With PBEsol ΔSCF on r2SCAN geometries, we obtain for the Cu–H complex (Cu_Zn–Hᵢ) in zinc monoxide (ZnO) (charge 0, atom: Zn with 4 O at 1.96 to 1.99 Å and 1 Cu at 2.67 Å, 2.7 Å from the defect) (remark: such values missed their lab check, which had only other elements) a Zn 2p core-level shift relative to the perfect crystal of 0.00 eV.
Calculations on W(CH₃)₆/SiCl₄/H₂ thermal ALD of WSi₂ (dosed in that order) on Si-terminated t-WSi₂(112) (t = tetragonal) (doses: 10 Pa for 2 s then 100 Pa for 10 s then 100 Pa for 10 s, with 5 s purges) with a mean-field microkinetic model on rev-vdW-DF2 (worse than guessing on published processes) (remark: this model missed its lab check; growth from the precursor alone may be false; the model has no sink for the precursor's carbon, so any that stays limits growth; saturation is unsure, as dense layers rebuild the surface; self-limited growth, off the film's composition, with solid C favoured) yield a net areal density of Si atoms added per cycle at 400 °C of 0.15 atoms/nm² and a net areal density of W atoms added per cycle at 400 °C of 1.4 atoms/nm².
With PBE0-D3(BJ), we obtain for gaseous Al(CH3)Br2 a dipole moment (magnitude) of 1.90 D, a HOMO level of -8.40 eV, a calculated HOMO-LUMO gap of 7.28 eV, a zero-point vibrational energy of 99.7 kJ/mol and a S° at 298 K of 352 J/(mol K).
Calculations on tetrakis(dimethylamido)hafnium adsorbed on a full inhibitor layer of (dimethylamino)dimethyl(octyl)silane (bound by SiMe2(nOct)(NMe2) → SiC12H28N* + ½ H2; 1.3 per nm²), less one molecule per cell, on clean (111) surface of copper (surface cell area 1.48 nm²) with transition-state theory on optB88-vdW//r2SCAN+rVV10 (remark: not checked against measurements; with estimated vibrations) yield an Arrhenius activation energy Ea,des for desorption of the intact molecule, T = 250 °C of 1.51 eV, a log10 of the rate coefficient for molecular desorption in s⁻¹ at 150 °C of 4.3, a log10 of the rate coefficient for molecular desorption in s⁻¹ at 250 °C of 7.8 and a log10 of the rate coefficient for molecular desorption in s⁻¹ at 350 °C of 10.1.
With LAK on r2SCAN geometries, we obtain for an H atom (of a hydroxyl; nearest O at 0.989 and 1.77 Å; its O has Zn at 2.04 Å (which has 4 O), Zn at 2.18 Å (4 O), In at 2.18 Å (6 O)) at interstitial H (charge -1; as a hydroxyl; nearest metals In at 2.5 Å, Zn at 2.5 Å, In at 2.6 Å, In at 2.6 Å and Zn at 2.7 Å) in amorphous In-Ga-Zn oxide (In:Ga:Zn = 2:1:1) (remark: such values missed their lab check, which had only other elements; a learned potential made the glass; metals trap two of the electrons, and in HSE06 such forms are almost never as stable as charge +1) a ²H quadrupole coupling C_Q (eQV_zz/h) of 0.219 MHz and an electric-field-gradient (EFG) asymmetry η of 0.09.
Calculations on an In atom (with a share of the trapped electrons; neighbours O at 2.18, 2.19, 2.30, 2.30 and 2.32 Å; nearest metal Ga at 3.15 Å; 3.68 Å from the defect) at interstitial H (charge -1; as a hydroxyl; nearest metals Ga at 2.4 Å, In at 2.5 Å, In at 2.8 Å, In at 3.2 Å and Zn at 3.3 Å) in non-crystalline InGaZnO₄ formed by cooling at 3 kelvin per picosecond with r2SCAN (remark: not checked against measurements; a learned potential made the glass; it may ionize in a larger cell; metals trap two of the electrons, and in HSE06 such forms are almost never as stable as charge +1; includes a lasting rearrangement of the glass; without the cell's charged background, about 0.2 eV higher per unit of positive charge; with the core hole its sign may differ) yield an initial-state In 1s core-level binding energy shift relative to the In average in the defect-free film of -0.06 eV and an initial-state contribution to the In 1s binding energy shift, referenced to the same atom with no defect present of 0.38 eV.
With scalar-relativistic MP2, we obtain for an isolated pair of neutral Ar and Re atoms (lowest electronic state found, relative to the separate atoms) (remark: not checked against measurements; lacks spin-orbit coupling, which matters here) an interaction potential at an internuclear distance of 2.8 Å of 0.379 eV, an interaction potential at an internuclear distance of 3 Å of 0.204 eV, an interaction potential at an internuclear distance of 3.25 Å of 0.079 eV and an interaction potential at an internuclear distance of 3.5 Å of 0.016 eV.
With r2SCAN on HSE06 geometries, we obtain for a N self-interstitial (Nᵢ) in aluminium nitride (AlN) (charge +2, spin 1/2, about C1 symmetry, nucleus: N with 4 Al at 1.82 to 1.91 Å, 2.84 Å from the atom with the most spin) a net spin within the atom's Voronoi cell of 0.033 electrons.
Calculations on chd adsorbed on Al-terminated RuAl(100) precovered with 9.3 Al per nm² (1.07 nm² cell, chd: 1,3-cyclohexadiene) with rev-vdW-DF2 yield a shortest C–Al bond length between adsorbate and surface of 2.08 Å and a longest C-C bond length in the adsorbate of 1.55 Å.
With r2SCAN with HSE06 band edges, we obtain for a Sr atom occupying a Si lattice site (Sr_Si) in 4H-carborundum (P6₃mc) (site 2a, first coordination shell 4 × C, average site–C distance 1.88 Å) a zero-phonon line for electron capture in charge state 0 of 1.70 eV, a Franck–Condon shift for electron capture at charge 0 of 0.33 eV, an avg. phonon energy (e⁻ capture at q = 0) of 71 meV, a lower limit of the Huang-Rhys parameter for electron capture at q = 0 of 4.7, a configuration-coordinate crossing-point barrier for electron capture by the 0 charge state of 1.43 eV and a PL band width W(300 K) for electron capture by the 0 state of 0.38 eV.
With r2SCAN, we obtain for an In atom (bonded to 5 O; 3.50 Å from the defect) at interstitial H (charge -1; as H on metal; nearest metals In at 1.8 Å, Zn at 1.8 Å, In at 2.8 Å, Zn at 2.8 Å and Zn at 3.0 Å) in a-In–Ga–Zn–O with cation ratio In:Ga:Zn = 3:1:2 (remark: not checked against measurements; a learned potential made the glass; usually not the lowest form at this charge; includes a lasting rearrangement of the glass; without the cell's charged background, about 0.2 eV higher per unit of positive charge; with the core hole its sign may differ) an initial-state In 1s core-level binding energy shift relative to the In average in the defect-free film of 0.04 eV and an initial-state contribution to the In 1s binding energy shift, referenced to the same atom with no defect present of 0.18 eV.
With r2SCAN, we obtain for a Ga atom (bonded to 4 O; 3.53 Å from the defect) at interstitial H (charge -1; as H on metal; nearest metals Ga at 1.5 Å, Zn at 2.2 Å, Zn at 2.3 Å, Zn at 2.9 Å and Zn at 3.4 Å) in amorphous Ga-Zn oxide (Ga:Zn = 1:2) (remark: such values missed their lab check; a learned potential made the glass; usually not the lowest form at this charge) a NQCC C_Q for Ga-71 of -13.2 MHz and an electric-field-gradient (EFG) asymmetry η of 0.54.
With r2SCAN, we obtain for a Pt atom (bonded to 9 Pt at 2.72 to 2.85 Å; in the electrode's outer plane) in a stack of amorphous HfO2 between Pt(111) electrodes (remark: one small model of the interface; the stack has a lower, rebuilt form) a Bader charge on Pt in the ground state of -0.04 e.
Calculations on an inhibitor layer of phenylphosphonic acid (bound by PhPO3H2 + OH* → PC6H5O3* + H* + H2O) on a-HfO₂ (6.7 OH/nm²) (supercell area 1.19 nm², surface density 0.8 molecules per nm²) with r2SCAN+rVV10 (remark: one patch of a glass that a learned potential made; the first product reacted further) yield a mean O-Hf bond length to the surface of 2.05 Å, a mean net Bader charge of the largest adsorbed fragment per molecule of -1.50 e and an inhibitor-induced change in the dipole moment of the cell, relative to the uninhibited surface, positive if its positive end points away from the surface of -0.38 e Å.
With r2SCAN+rVV10, we obtain for substitutional Ca on the Pb site at the (101)-oriented head-to-tail 90° domain wall of tetragonal PbTiO₃ (charge: 0, defect position (nonpolar parent cell): (0, 0, 0), domain-wall area per defect: 89 Å²) a shortest bond distance around Ca at the energetically preferred domain-wall site of 2.42 Å, a Bader charge of Ca at its most stable site at the domain wall of 1.63 e, a shortest calcium bond in the energetically preferred domain of 2.41 Å and a q_Bader(Ca) in the preferred domain of 1.63 e.
Calculations on H₂O adsorbed on fluorinated rutile GeO₂(110) with 5.6 terminal and 5.6 bridging F per nm² (molecularly adsorbed at 0.93 per nm²) with r2SCAN+rVV10 yield a Bader net charge on the adsorbed molecule or its fragments of 0.03 e and a vacuum energy level shift on adsorption of -0.11 eV.